Computed values

DFT-HSE06 gives n-type carriers in orthorhombic DyAlO3 [Pnma] a Seebeck coefficient S at T = 300 K and doping concentration 1e+18 cm⁻³ of -608 uV/K, a Seebeck coefficient S at T = 300 K and doping concentration 1e+19 cm⁻³ of -410 uV/K, a Seebeck coefficient S at T = 300 K and doping concentration 1e+20 cm⁻³ of -214 uV/K and a Seebeck coefficient S at T = 300 K and doping concentration 1e+21 cm⁻³ of -55 uV/K.

r2SCAN+SOC predicts that p-type transport in rhombohedral Ag2ZrTeO6 [R-3] has a Seebeck coefficient S at T = 300 K and doping concentration 1e+18 cm⁻³ of 745 uV/K, a Seebeck coefficient S at T = 300 K and doping concentration 1e+19 cm⁻³ of 547 uV/K, a Seebeck coefficient S at T = 300 K and doping concentration 1e+20 cm⁻³ of 350 uV/K and a Seebeck coefficient S at T = 300 K and doping concentration 1e+21 cm⁻³ of 163 uV/K.

HSE06+SOC gives n-type carriers in orthorhombic Al2Se2S [Imm2] a Seebeck coefficient S at T = 300 K and doping concentration 1e+18 cm⁻³ of -392 uV/K, a Seebeck coefficient S at T = 300 K and doping concentration 1e+19 cm⁻³ of -208 uV/K, a Seebeck coefficient S at T = 300 K and doping concentration 1e+20 cm⁻³ of -97 uV/K and a Seebeck coefficient S at T = 300 K and doping concentration 1e+21 cm⁻³ of -32 uV/K.

r2SCAN+SOC gives p-type transport in monoclinic Na4SnO3 [Cc] a Seebeck coefficient S at T = 300 K and doping concentration 1e+18 cm⁻³ of 618 uV/K, a Seebeck coefficient S at T = 300 K and doping concentration 1e+19 cm⁻³ of 421 uV/K, a Seebeck coefficient S at T = 300 K and doping concentration 1e+20 cm⁻³ of 230 uV/K and a Seebeck coefficient S at T = 300 K and doping concentration 1e+21 cm⁻³ of 84 uV/K.

HSE06+SOC gives n-type carriers in orthorhombic Ca2GeO4 [Fddd] a Seebeck coefficient S at T = 300 K and doping concentration 1e+18 cm⁻³ of -384 uV/K, a Seebeck coefficient S at T = 300 K and doping concentration 1e+19 cm⁻³ of -195 uV/K and a Seebeck coefficient S at T = 300 K and doping concentration 1e+20 cm⁻³ of -60 uV/K.

HSE06+SOC gives electrons in Ge5Te4Se [I4/mmm] a Seebeck coefficient S at T = 300 K and doping concentration 1e+18 cm⁻³ of -420 uV/K, a Seebeck coefficient S at T = 300 K and doping concentration 1e+19 cm⁻³ of -248 uV/K, a Seebeck coefficient S at T = 300 K and doping concentration 1e+20 cm⁻³ of -120 uV/K and a Seebeck coefficient S at T = 300 K and doping concentration 1e+21 cm⁻³ of -56 uV/K.

HSE06+SOC predicts that n-type carriers in tetragonal Al4C2SeS [I-4] has a Seebeck coefficient S at T = 300 K and doping concentration 1e+18 cm⁻³ of -349 uV/K, a Seebeck coefficient S at T = 300 K and doping concentration 1e+19 cm⁻³ of -165 uV/K and a Seebeck coefficient S at T = 300 K and doping concentration 1e+20 cm⁻³ of -59 uV/K.

HSE06+SOC predicts that n-type carriers in tetragonal AgCd2InSe4 [I-42m] has a Seebeck coefficient S at T = 300 K and doping concentration 1e+18 cm⁻³ of -212 uV/K and a Seebeck coefficient S at T = 300 K and doping concentration 1e+19 cm⁻³ of -71 uV/K.